First-principles data

ligand detachment step [Al(N(CH3)2)(Me-amd)]_ad → [Al(N(CH3)2)]_ad + [Me-amd]_ad on the Al/Sc-terminated Al3Sc(111) slab, Me-amd: N,N'-dimethylacetamidinate by optB88-vdW//rev-vdW-DF2 (remark: the same calculation in rev-vdW-DF2 missed its lab check; DFT didn't follow the whole path) => activation barrier from the adsorbed reactant 0.97 eV